DFT results

Within r2SCAN+rVV10, (001)-oriented polar orthorhombic Hf0.5Zr0.5O2 (space group Pca2_1) between short-circuited titanium-terminated TiN(111) electrodes (8 cation planes thick, ordered alloy, at +1% biaxial strain, rock-salt TiN strained to fit the film, abrupt single-domain model, polarization counted from cubic fluorite, planes counted from the interface that the polarization points away from) (remark: not checked against measurements) is found to have an out-of-plane polar cation-anion offset in cation plane 2 of 0.26 Å, an out-of-plane polar cation-anion offset in cation plane 3 of 0.27 Å, an out-of-plane polar cation-anion offset in cation plane 4 of 0.27 Å, an out-of-plane polar cation-anion offset in cation plane 5 of 0.27 Å, an out-of-plane polar cation-anion offset in cation plane 6 of 0.27 Å and an out-of-plane polar cation-anion offset in cation plane 7 of 0.26 Å.